First-principles data

gas-phase reaction NHCHCHNH → NHCHCN + H2 | RPBE//PBE0-D3(BJ) (remark: not checked against measurements) | reaction enthalpy at 298 K: 58.0 kJ/mol
gas-phase reaction cyclo[CH(SiI3)CHCHCHCH] → cyclo[C(SiI2)CHCHCHCH] + HI | RPBE//PBE0-D3(BJ) (remark: not checked against measurements) | reaction enthalpy at 298 K: 199.1 kJ/mol
the gas-phase protolysis WOF4 + CH3OH → WO(CH3O)F3 + HF | PW6B95-D3(BJ)//ωB97X-D3(BJ) (remark: the same calculation in ωB97M-V missed its lab check on transition metals' reaction enthalpies) | reaction enthalpy at 298 K: -1.1 kJ/mol
the gas-phase oxidative addition MoCp2 + NH3 → MoH(NH2)Cp2 | ωB97M-V//ωB97X-D3(BJ) (remark: this method missed its lab check on transition metals' reaction enthalpies) | reaction enthalpy at 298 K: -28.6 kJ/mol | Gibbs energy of reaction at 100 °C and 1 bar: 34.8 kJ/mol | Gibbs energy of reaction at 200 °C and 1 bar: 51.0 kJ/mol | Gibbs energy of reaction at 300 °C and 1 bar: 66.9 kJ/mol | Gibbs energy of reaction at 400 °C and 1 bar: 82.4 kJ/mol
the gas-phase reaction Si(CH3)3(OCH3) + Si(OH)(NH2)3 → Si(CH3)3(OSi(NH2)3) + CH3OH, second reactant: a molecular model of a silanol on nitride; surface modeled: silicon nitride | CCSD(T)//ωB97X-D3(BJ) (remark: not checked against measurements) | reaction enthalpy at 298 K: -19.3 kJ/mol
gas-phase reaction Al(iPr-amd)I2 → Al(CH3)I2 + CH3CH(CH3)NCNCH(CH3)CH3, iPr-amd: N,N'-diisopropylacetamidinate | r2SCAN-D4//PBE0-D3(BJ) (remark: not checked against measurements) | reaction enthalpy at 298 K: 275.1 kJ/mol
gas-phase protolysis CoCp(CO)2 + HI → CoI(CO)2 + CpH | PW6B95-D3(BJ)//ωB97X-D3(BJ) (remark: the same calculation in ωB97M-V missed its lab check on transition metals' reaction enthalpies) | reaction enthalpy at 298 K: 14.9 kJ/mol
gas-phase silylation TiCpCl3 + SiH4 → Ti(SiH3)Cl3 + CpH | CCSD(T)//ωB97X-D3(BJ) (remark: not checked against measurements) | reaction enthalpy at 298 K: 194.6 kJ/mol
homogeneous gas reaction CoCl2 + SiH3 → CoCl + SiH3Cl (abstraction route) | CCSD(T)//ωB97X-D3(BJ) (remark: the same calculation in ωB97M-V missed its lab check on transition metals' reaction enthalpies; a large T1 diagnostic) | reaction enthalpy at 298 K: -35.1 kJ/mol
gas-phase reaction Al(C2H5)2(EtCp) → Al(C2H5)(EtCp) + C2H5 | CCSD(T)//PBE0-D3(BJ) (remark: not checked against measurements) | reaction enthalpy at 298 K: 300.9 kJ/mol
gas-phase conversion of IrCl(CO)3 to Ir(SiH3)(CO)3 via silylation by Si2H6 with release of SiH3Cl | r2SCAN-D4//ωB97X-D3(BJ) (remark: not checked against measurements) | reaction enthalpy at 298 K: -53.5 kJ/mol
gas-phase reaction AlFI2 → AlFI + I | r2SCAN-D4//PBE0-D3(BJ) (remark: not checked against measurements) | reaction enthalpy at 298 K: 318.0 kJ/mol
gas-phase reaction GaI3 + H2S → GaI2(SH) + HI | CCSD(T)//PBE0-D3(BJ) (remark: not checked against measurements) | reaction enthalpy at 298 K: 34.9 kJ/mol
gas-phase reaction AlH2Br → AlH2 + Br | PBE0-D3(BJ) (remark: not checked against measurements) | reaction enthalpy at 298 K: 422.2 kJ/mol | reaction entropy at 298 K and 1 bar: 124 J/(mol K)
gas-phase reaction Al(N(CH3)2)2I → Al(N(CH3)2)(CH3N)I + CH3 | RPBE//PBE0-D3(BJ) (remark: not checked against measurements) | reaction enthalpy at 298 K: 308.4 kJ/mol
gas-phase reaction GeCl3(NHEt) → GeHCl3 + HN=CHMe | PBE0-D3(BJ) (remark: not checked against measurements) | reaction enthalpy at 298 K: 119.1 kJ/mol | reaction entropy at 298 K and 1 bar: 159 J/(mol K)